Calculated properties

Within r2SCAN meta-GGA, the (10-11) surface of Cs3(TeO3)Cl (P3m1) is found to have a specific surface energy of 0.1 J/m2.
Within r2SCAN+rVV10, GaCl2F (Cmc2_1) is found to have a mass density of 2.49 g/cm^3, a signed distance to the hull of all other phases (positive above) of 78 meV/atom and a cohesive energy (E_coh) of 3.45 eV per atom.
Within r2SCAN meta-GGA, SnAlNi3 (P2/m) is found to have a formation energy of -0.4 eV per atom.
Zr3CO4 (Cmcm) was studied in r2SCAN+rVV10, where its V/N equals 14 Å^3/atom.
Within r2SCAN meta-GGA, AlRuO4 (P2/c) is found to have a largest atom-resolved magnetic moment of 1.43 μB, a magnetization of 0.00 T and an energy of the lowest non-ferromagnetic order relative to the ferromagnetic state of -57 meV per magnetic atom.
The (112) face of dihafnium silicide (I4/mcm) was studied in r2SCAN meta-GGA, where its specific surface energy equals 2.4 J/m2.
Ni3EuN3 (C2/c) was studied in r2SCAN meta-GGA, where its net magnetization equals 0.0 Bohr magnetons per atom.
Within r2SCAN+rVV10, SbB2CO6 (P1) is found to have a largest atom-resolved magnetic moment of 0.38 μB, a magnetization of 0.00 T, a magnitude of the spin polarisation of the Fermi-level density of states of 0.00 % and an energy of the lowest non-ferromagnetic order relative to the ferromagnetic state of -33 meV per magnetic atom.
NbMoMn3P5 (Pmma) was studied in r2SCAN+rVV10, where its V/N equals 14 Å^3/atom.
Within r2SCAN+rVV10, VNbSe6 (Pm) is found to have a net magnetization of 0.0 Bohr magnetons per atom.
Ga5Si (P4/mmm) was studied in r2SCAN meta-GGA, where its mass density equals 5.42 g/cm^3, its signed distance to the hull of all other phases (positive above) equals 150 meV/atom, its cohesive energy (E_coh) equals 2.99 eV per atom and its electronic density of states at the Fermi level N(E_F) equals 0.39 per eV per atom.
NaLi3S2 (P-3m1) was studied in r2SCAN meta-GGA, where its V/N equals 16 Å^3/atom.